First-principles data

We ran PBEsol on the (100) surface of Rh5Ge3 (space group Pbam) (8.1 Å film) and found that its surface energy γ is 1.80 J m⁻². When the TaW2Mo (110) surface (space group #99) (4.5 Å film) is calculated with WC (remark: doubtful: it includes the strain energy of another functional's geometry), the surface energy γ is 3.30 J m⁻². When the La3Bi2Se (10-10) surface (space group #164) (15.7 Å film) is calculated with r2SCAN, the surface energy γ is 1.24 J m⁻². We ran vdW-DF3-opt1 on the (001) surface of CaInF6 (space group Fm-3m) (17.2 Å film) (remark: doubtful: it includes the strain energy of another functional's geometry) and found that its surface energy γ is 0.33 J m⁻². We ran AM05 on the (101) surface of LaAuO (space group P4/nmm) (14.1 Å film) (remark: doubtful: it includes the strain energy of another functional's geometry) and found that its surface energy γ is 0.70 J m⁻². We ran LDA on the TiV5Mn4 (101) surface (space group #123) (11.2 Å film) (remark: doubtful: it includes the strain energy of another functional's geometry) and found that its surface energy γ is 3.71 J m⁻². When the MgAc2O4 (100) surface (space group #139) (5.9 Å film) is calculated with r2SCAN+D4, the surface energy γ is 1.51 J m⁻². We ran PBEsol on the AgSO4 (100) surface (space group #82) (11.7 Å film) and found that its surface energy γ is 0.12 J m⁻². When the (010) surface of CoCu7 (space group P21/m) (6.2 Å film) is calculated with MEAM (force field), the surface energy γ is 1.46 J m⁻². We ran WC on the (110) surface of Zr2ZnIn (space group Pmmm) (9.9 Å film) and found that its surface energy γ is 1.68 J m⁻². When the CaPtZn2 (11-20) surface (space group #160) (6.5 Å film) is calculated with r2SCAN, the surface energy γ is 1.03 J m⁻². We ran PBEsol on the Ti3W4 (0001) surface (space group #166) (6.3 Å film) and found that its surface energy γ is 3.48 J m⁻². When the (110) surface of Ga2NP (space group Pmc21) (9.1 Å film) is calculated with r2SCAN, the surface energy γ is 0.76 J m⁻². We ran r2SCAN on the TlTaF6 (001) surface (space group #225) (9.4 Å film) and found that its surface energy γ is 0.05 J m⁻². We ran r2SCAN on the (100) surface of Cs2PdI2Cl4 (space group I4/mmm) (4.0 Å film) and found that its surface energy γ is 0.17 J m⁻². When the (100) surface of CoNi2Zn (space group I4/mmm) (3.5 Å film) is calculated with PBEsol+SOC (remark: doubtful: it includes the strain energy of another functional's geometry), the surface energy γ is 2.16 J m⁻².